First-principles data

## Zr3Pd4Sb4 (I-42m)
r2SCAN meta-GGA results
lattice parameter along the a axis: 6.347 Å
c: 12.52 Å
crystal density: 7.814 g/cm3
⟨d_NN⟩: 2.712 Å

## tellurium dioxide (TeO2) (Fdd2)
r2SCAN meta-GGA results
remark: doubtful: two programs disagree under PBEsol
lattice parameter along the a axis: 8.206 Å

## SrZrPt2 intermetallic (P4/mmm)
r2SCAN meta-GGA results
lattice parameter along the a axis: 3.418 Å
c: 7.451 Å
crystal density: 10.85 g/cm3
⟨d_NN⟩: 2.943 Å

## wolframite-type indium vanadate, under biaxial strain of -1.5% in the (001) plane
r2SCAN meta-GGA results
lattice parameter along the a axis: 4.667 Å
b-axis length: 5.547 Å
c: 5.006 Å
crystal density: 5.894 g/cm3
⟨d_NN⟩: 1.828 Å
shortest bond length from In to its first coordination sphere: 2.069 Å
measured: unstrained InVO4 (phase not stated): density 4.61 g/cm³ (crystalline phase)